- scandium aluminum nitride ScAlN2 (P4/mmm), -0.8% equibiaxial strain in (001): HSE06 computed direct band gap 1.779 eV